With r2SCAN+rVV10, we obtain for the reaction O-H* + Ru(EtCp)2 → O-Ru(EtCp)* + EtCpH (Ru(EtCp)2 = bis(ethylcyclopentadienyl)ruthenium) at a full inhibitor layer of butyl(dimethylamino)dimethylsilane (bound by SiMe2(nBu)(NMe2) + H* → SiC6H15* + C2H7N; 2.1 per nm²), less one molecule per cell, on amorphous SiO2 with 4.1 OH per nm² (1.45 nm² cell) (remark: an unconfirmed saddle; one patch of a glass that a learned potential made; the slab has a lower form) a net Bader charge of the reacting O atom at the TS of -1.57 e, a net Bader charge of the reacting H atom at the TS of 0.20 e, a net Bader charge of the reacting Ru atom at the TS of 0.80 e and a net Bader charge of the reacting C atom at the TS of -0.10 e.